Calculated properties

Crystal, System, Functional, Remark, Result, measured
GdScO3 with the perovskite structure, "epitaxial (001) film, -3% in-plane biaxial strain, P21/m symmetry", DD-PBE0 on r²SCAN+rVV10 geometries, not checked against measurements; 4f levels left out, calculated band gap 6.41 eV, -
head-to-tail 90° domain boundary parallel to (011) in orthorhombic HfO2 (space group Pca21), "a twin that exchanges b and c, by the operation (a,c,-b)", r²SCAN+rVV10, not checked against measurements, "calculated band gap (of a single domain, on the supercell's k-mesh) 4.96 eV; calculated band gap (with the walls, on the supercell's k-mesh) 4.49 eV; valence band edge relative to a single domain's 0.07 eV; conduction band edge relative to a single domain's -0.40 eV; size of the potential step across the wall 0.38 eV", -
wurtzite Al0.75Sc0.25N with Ca on 2.08% of the cation sites and Zr on 2.08% of the cation sites, "stress-free, one quasi-random Al34Sc12ZrCaN48 cell", HSE06, this method missed its lab check, calculated band gap (counting any defect levels) 4.70 eV, -
Ca-doped polar orthorhombic HfO2 (Pca2₁) with Ca on 6.25% of cation sites and charge-compensating vacancies on 3.12% of O sites, "zero pressure, single Hf30Ca2O62 SQS realization, uniform (no nucleation or domain walls) switching through the tetragonal phase", HSE06 on r²SCAN+rVV10 geometries, the tetragonal structure is distorted, calculated band gap (at the transition state) 5.42 eV, -
Ca-doped polar orthorhombic HfO2 (Pca2₁) with Ca on 9.38% of cation sites and charge-compensating vacancies on 4.69% of O sites, "relaxed lattice parameters and positions (zero stress), one Hf29Ca3O61 SQS, no configurational averaging", r²SCAN, not checked against measurements; the polar phase is strongly distorted; a more distorted form of the stress-free polar phase is lower, calculated band gap (counting any defect levels) 4.46 eV, -
wurtzite AlN alloyed with Lu at 16.7% of the cation sites, "(0001) epitaxial film, biaxial strain of 0%, alloy modelled by one Al40Lu8N48 SQS, spatially uniform P reversal passing through hexagonal BN-like layers", HSE06 on r²SCAN+rVV10 geometries, -, calculated band gap (at the transition state) 3.35 eV, -
cubic potassium metatantalate, -, DD-PBE0 on r²SCAN+rVV10 geometries, -, calculated band gap 3.76 eV, band gap = 3.6 eV (n-type)
monoclinic P21/c Hf0.5Zr0.5O2, "in-plane cell vectors of the polar phase's (101) plane scaled by -2% biaxial strain, own orientation of lowest energy, one special quasi-random Hf16Zr16O64 cell", HSE06 on r²SCAN+rVV10 geometries, not checked against measurements; the monoclinic phase is strongly distorted, calculated band gap 6.00 eV, -